Computed values

bare m-HfO2(-111) surface, etch step CF4(g) → CF3 (on 1 O) + F (on 1 Hf) (CF4 breaking its C-F bond), 1.31 nm² cell | RPBE//r2SCAN+rVV10 (remark: not checked against measurements) | adsorption energy of the reactant in the initial state, negative when bound 0.28 eV | reaction energy from the separated reactants to the product -1.07 eV
low-density amorphous InGaZnO4 (5.24 g/cm³), O atom (bonded to 1 In, 2 Ga and 1 Zn; to 2 Ga and 1 Zn without the defect; 3.46 Å from the defect) at interstitial H (charge -1; as a hydroxyl; nearest metals Ga at 2.5 Å, In at 2.8 Å, Zn at 3.1 Å, Ga at 3.2 Å and Zn at 5.4 Å) | DFT-r2SCAN (remark: not checked against measurements; a learned potential made the glass; it may ionize in a larger cell; metals trap two of the electrons, and in HSE06 such forms are almost never as stable as charge +1; includes a lasting rearrangement of the glass; without the cell's charged background, about 0.2 eV higher per unit of positive charge; with the core hole its sign may differ) | initial-state ΔBE(O 1s) vs. the O mean in the defect-free film 0.48 eV | initial-state O 1s core-level binding energy shift relative to the same atom in the defect-free structure 0.72 eV
Si(100) 2×1 with both atoms of every dimer bearing one Cl, etch step (*Ge)SiCl3 + Cl(g) → *Ge• + SiCl4(g) (Cl• breaking the last Si-Ge back bond, from the Si side; once the site has reacted with 2 Cl2; Ge in place of three of the site's Si neighbours), 1.18 nm² cell | transition-state theory on RPBE//r2SCAN+rVV10 (remark: r2SCAN+rVV10 missed its lab check on barriers; a lower path may exist; includes the strain of a crowded layer; semilocal DFT tends to lower or remove radicals' barriers) | log10 of the rate constant (s⁻¹) from the adsorbed state at 25 °C 5.3 | log10 of the rate constant (s⁻¹) from the adsorbed state at 250 °C 8.5
aqueous oxidation of the Si-As bond of SiH2(OH)-AsH2 (a cluster model of arsenic-doped silicon) by H2O2, 3 further explicit waters, etchant at 1 mol/L, an alternative to the lowest path found, multistep oxidation | r2SCAN-D4/SMD//B3LYP-D4 (remark: this method missed its lab check) | Δ‡G at 25 °C (greatest increase from the reactants or any preceding local minimum) 65.4 kJ/mol
aqueous conversion of [Ni(NO3)(OH)(H2O)4] (octahedral, triplet, ligand bound by 1 O) to [Ni(NO3)(OH)(H2O)3] (octahedral, triplet, ligand bound by 2 O), balanced by liquid water; ligand, in any protonation state: nitrate | ωB97M-V/SMD//B3LYP-D4 with no outer waters (remark: not checked against measurements) | standard-state Gibbs free energy change (25 °C) -4.1 kJ/mol
reaction Si3H8* + Cl* → SiH3SiH2SiH2* + HCl* on Ni/Si-terminated NiSi(010) (axes b < a < c) | RPBE//rev-vdW-DF2 (remark: not checked against measurements; an adsorbate has partly split) | ΔE of reaction with adsorbates at infinite separation 0.94 eV
Al0.83Sc0.17N in the flat-layer P6_3/mmc-type hexagonal structure (planarity imposed), 4.17% of cation sites occupied by Lu, stress-free, one quasi-random Al38Sc8Lu2N48 cell | r2SCAN+rVV10 | cell volume normalised by the number of cation sites 21.10 Å3 | c/a ratio 1.259
gadolinium and tantalum co-doped o-HfO2 (Pbcn), dopant contents 6.25% Gd and 6.25% Ta of cation sites, stress-free, one quasi-random Hf28Gd2Ta2O64 cell | r2SCAN+rVV10 | cell volume normalised by the number of cation sites 36.65 Å3
SiHI* dissociation to SiI* + H* on Si-terminated IrSi(011) (cell axes ordered b < a < c) | harmonic transition-state theory on RPBE//rev-vdW-DF2 (remark: an adsorbate has partly split; the saddle has no imaginary mode on a rigid slab) | log10(k_rev/s⁻¹) at 300 °C, per site at unit coverages 10.8
solid Ga(Me)3, molecular crystal, space group C2/c, 8 formula units per primitive cell | r2SCAN-D4//rev-vdW-DF2 (remark: the same calculation in rev-vdW-DF2 missed its lab check on differences between like compounds) | static-lattice sublimation energy 58.5 kJ/mol | enthalpy of sublimation at 298 K 50.7 kJ/mol | D4 dispersion correction to the static sublimation energy 27.5 kJ/mol
dissociative (e,2e) reaction of gas-phase HONO leading to neutral N(OH) and the O⁺ ion, parent molecule: nitrous acid | CCSD(T)//ωB97X-D3(BJ) | thermochemical threshold E_th(0 K) 18.94 eV
decomposition of adsorbed CHNH to adsorbed CH and adsorbed NH on Co/Si-terminated CoSi(100) | harmonic transition-state theory on rev-vdW-DF2 (remark: this method missed its lab check on barriers) | log10(k_1/s⁻¹), forward step, T = 200 °C 0.0 | log10(k_1/s⁻¹), forward step, T = 300 °C 2.3 | log10(k_1/s⁻¹), forward step, T = 400 °C 3.9 | log10(k_rev/s⁻¹) at 300 °C, per site at unit coverages 2.0